Calculated properties

| Formula | Case | Functional | Remark | Bader charge of Ir (ground state) [e] | Bader charge of Ir (with the core hole, counting its charge) [e] | Range of the initial-state Ir 4f7/2 shifts over the like atoms (highest less lowest) [eV] |
|---|---|---|---|---|---|---|
| Ir(111), with a quarter layer of O in fcc hollows (2×2) | surface Ir atom (bonded to 9 Ir, and to I of the adsorbate; 1.2 Å below the adsorbate-free surface's top heavy atom; one of 4 alike) beside reacted HfI4 (split into HfI3 (on Ir and O) and I (on Ir)), coverage 0.98 per nm² | r²SCAN on r²SCAN+rVV10 geometries | other products may be lower | -0.04 | -0.20 | 0.21 |